| Compound | Space group | Theory | Result |
|---|---|---|---|
| SnI2 | C2/m, #12 | r2SCAN, averaged at 300 K | average hole effective mass 0.64 m0 |
| TlOBr | C2/m, #12 | r2SCAN+rVV10, averaged at 300 K | average hole effective mass 3.433 m0 |
| Cd6Sr3Sb4P2 | C2/m, #12 | r2SCAN+rVV10, averaged at 300 K | average hole effective mass 0.36 m0 |
| BiF3 | P63/mmc, #194 | r2SCAN, averaged at 300 K | average hole effective mass 1.69 m0 |
| Cd2CaAs2 | P-3m1, #164 | a calculation of effective masses (r2SCAN on HSE06's structure, without spin-orbit coupling) | average hole effective mass 0.41 m0; electron density-of-states effective mass 0.10 m0; electron effective mass in the lightest direction 0.08 m0; largest principal value of the conduction-band effective mass tensor 0.22 m0; vertical energy gap from the conduction band edge to the next band up 0.33 eV; hole density-of-states effective mass 0.81 m0 |
| In2S3 | P-3m1 | r2SCAN, averaged at 300 K | average hole effective mass 3.56 m0 |
| SnRa3Se3S | Cmc21, #36 | r2SCAN+rVV10, averaged at 300 K | average hole effective mass 1.62 m0 |
| BiBO3 | Cc, #9 | r2SCAN, averaged at 300 K | average hole effective mass 2.18 m0 |
| In2S2Br | C2/m, #12 | r2SCAN, averaged at 300 K | average hole effective mass 2.22 m0 |
| MoONCl | P21/m, #11 | r2SCAN+D4, averaged at 300 K | average hole effective mass 3.63 m0 |
| ZnRb4SbCl3 | Pmn21, #31 | a calculation of effective masses (r2SCAN on HSE06's structure, without spin-orbit coupling) | average hole effective mass 0.28 m0; electron density-of-states effective mass 0.30 m0; electron effective mass in the lightest direction 0.18 m0; largest principal value of the conduction-band effective mass tensor 0.59 m0; vertical energy gap from the conduction band edge to the next band up 0.45 eV; hole density-of-states effective mass 0.66 m0 |
| CuAgS | Cmme, #67 | r2SCAN, averaged at 300 K | average hole effective mass 0.635 m0 |